* amorphous InGaZnO4 (a-InGaZnO4), O atom (bonded to 1 In and 2 Ga; 3.22 Å from the defect) at an O vacancy holding one H (charge -1; as H on metal; the missing O was bonded to 2 In and 1 Ga; nearest metals In at 1.9 Å, In at 2.5 Å, Ga at 3.1 Å, Ga at 3.7 Å and Ga at 3.8 Å): HSE06 on r2SCAN geometries (remark: such values missed their lab check; a learned potential made the glass; it may ionize in a larger cell; metals trap two of the electrons, and in HSE06 such forms are almost never as stable as charge +1) quadrupole coupling C_Q of ¹⁷O 5.08 MHz